Computed values

1. Pb3Si4C3 (R3m): SCAN+rVV10 (remark: doubtful: it includes the strain energy of another functional's geometry) E_form 0.79 eV per atom